crystal & space group & case & theory & remark & vacancy–solute binding energy, positive for attraction [eV] \\
\hline
TiSi$_{2}$ (titanium silicide) & Fddd & Ag diffusing by the vacancy mechanism, Ti-site substitutional–vacancy pair, vacancy also on the Ti site, a shortest and c longest axis & DFT-r2SCAN & not checked against measurements & 0.45 \\
TiN & Fm-3m & Mn migration by the vacancy mechanism, on N's site, paired with a vacancy of N & PBEsol on r²SCAN geometries & not checked against measurements & 0.22 \\
Al3Sc & Pm-3m & Mg migration by the vacancy mechanism, on Al's site, paired with a vacancy of Al & optB86b-vdW on r²SCAN geometries & not checked against measurements & -0.05 \\
TiAlN2 & I41/amd & Pt migration by the vacancy mechanism, an ordered alloy, on N's site, paired with a vacancy of N & DFT-r2SCAN & not checked against measurements & 1.32 \\
Ta2N & P-31m & Ni migration by the vacancy mechanism, on Ta's site, paired with a vacancy of Ta & PBEsol on r²SCAN geometries & not checked against measurements & 0.34 \\
TaSi$_{2}$ (tantalum silicide) & P6$_{2}$22 & Ag diffusing by the vacancy mechanism, occupying the Ta lattice site, associated with a missing Ta atom & PBEsol on r²SCAN geometries & not checked against measurements & 0.15 \\
ZrN (zirconium nitride) & Fm-3m & Al diffusing by the vacancy mechanism, occupying the N lattice site, associated with a missing N atom & RPBE on r²SCAN geometries & not checked against measurements & 0.22 \\
intermetallic CuAl$_{2}$ & I4/mcm & Si diffusing by the vacancy mechanism, occupying the Al lattice site, associated with a missing Al atom & RPBE on r²SCAN geometries & not checked against measurements & 0.10 \\
intermetallic NiAl & Pm-3m & Li diffusing by the vacancy mechanism, occupying the Ni lattice site, associated with a missing Ni atom & PBEsol on r²SCAN geometries & not checked against measurements & 0.06 \\
W2C & P-31m & Ru migration by the vacancy mechanism, on W's site, paired with a vacancy of W & PBEsol on r²SCAN geometries & not checked against measurements & 0.38 \\
NiSi & Pnma & Fe migration by the vacancy mechanism, on Ni's site, paired with a vacancy of Ni, axes b < a < c & PBEsol on r²SCAN geometries & not checked against measurements & 0.06 \\
WC & P-6m2 & Co migration by the vacancy mechanism, on W's site, paired with a vacancy of W & RPBE on r²SCAN geometries & not checked against measurements & 0.30 \\